DFT results

r2SCAN+rVV10 predicts that the reaction aniline → C6H6N(CH3)* + H* (in which the surface's O-C bond parts, with what it took from the surface in brackets) on α-cristobalite SiO2(101) with 4.9 OCH3 per nm² (1.63 nm² cell) (remark: this method missed its lab check on barriers) has an activation barrier from the adsorbed state of 2.78 eV and a TS energy relative to separated reactants of 2.15 eV.